Calculated properties

At the DD-PBE0 on HSE06 geometries level, Sb on N's site in β-Si3N4 [P63/m] (charge -3, spin 1/2, on the N site with 3 Si at a mean 1.74 Å, about C1 symmetry, nucleus: N with 3 Si at 1.71 to 1.78 Å, 4.25 Å from the atom with the most spin) (remark: this charge is never the stable one) shows an a_iso(¹⁴N) of 14.5 MHz, a ¹⁴N dipolar HFCC A_dip (A∥ = A_iso + 2A_dip) of 1.86 MHz, a ¹⁴N quadrupole coupling constant e²qQ/h of -2.22 MHz and a Voronoi atomic spin population ρ of 0.042 electrons.

According to HSE06, C_i in wurtzite aluminium nitride [P6_3mc, no. 186] (charge +1, spin 1/2, about Cs symmetry, nucleus: N with 1 C at 1.24 Å and 2 Al at 1.91 Å, with the most spin) has an a_iso(¹⁴N) of 13.6 MHz, a ¹⁴N dipolar HFCC A_dip (A∥ = A_iso + 2A_dip) of 25.1 MHz, a ¹⁴N quadrupole coupling constant e²qQ/h of 2.34 MHz, a η_EFG of 0.79, a Voronoi atomic spin population ρ of 0.467 electrons and a s contribution to the site's PAW-sphere spin magnetisation of 0.010 electrons.

According to DD-PBE0 on HSE06 geometries, Co_Ga in wurtzite gallium mononitride [P6_3mc, no. 186] (charge 0, spin 2, about Cs symmetry, nucleus: N with 3 Ga at 1.94 to 1.95 Å and 1 Co at 1.96 Å, 1.96 Å from the atom with the most spin, mean of 3 alike) has an a_iso(¹⁴N) of 6.93 MHz, a ¹⁴N dipolar HFCC A_dip (A∥ = A_iso + 2A_dip) of 1.58 MHz, a ¹⁴N quadrupole coupling constant e²qQ/h of -0.38 MHz and a Voronoi atomic spin population ρ of 0.197 electrons.

At the r2SCAN on HSE06 geometries level, Al on Si's site in Si2N2O [Cmc21] (charge +1, spin 1, about C1 symmetry, nucleus: N with 2 Si at 1.76 to 1.77 Å and 1 Al at 1.90 Å, with the most spin, mean of 2 alike) (remark: in a test radical the isotropic part was over 25% off the all-electron value) shows an a_iso(¹⁴N) of 18.8 MHz and a ¹⁴N dipolar HFCC A_dip (A∥ = A_iso + 2A_dip) of 15.3 MHz.

At the HSE06 level, C_N in h-boron nitride [P6_3/mmc, no. 194] (at the measured lattice, charge 0, spin 1/2, about D3h symmetry, nucleus: N with 3 B at 1.44 to 1.45 Å, 2.54 Å from the atom with the most spin, mean of 6 alike) shows an a_iso(¹⁴N) of 0.53 MHz, a ¹⁴N dipolar HFCC A_dip (A∥ = A_iso + 2A_dip) of 1.21 MHz, a ¹⁴N quadrupole coupling constant e²qQ/h of -0.42 MHz, a η_EFG of 0.18, a Voronoi atomic spin population ρ of 0.023 electrons and a p-orbital spin population in the atom's PAW sphere of 0.016 electrons.

According to PBEsol on HSE06 geometries, the (O_i–N_i) defect complex in diamond cubic elemental silicon [Fd-3m, no. 227] (charge 0, spin 1/2, about Cs symmetry, nucleus: N with 3 Si at 1.72 to 1.75 Å, part of the defect, 1.72 Å from the atom with the most spin) (remark: this charge is never the stable one) has an a_iso(¹⁴N) of 4.57 MHz, a ¹⁴N dipolar HFCC A_dip (A∥ = A_iso + 2A_dip) of 0.58 MHz, a ¹⁴N quadrupole coupling constant e²qQ/h of -1.94 MHz and a Voronoi atomic spin population ρ of 0.014 electrons.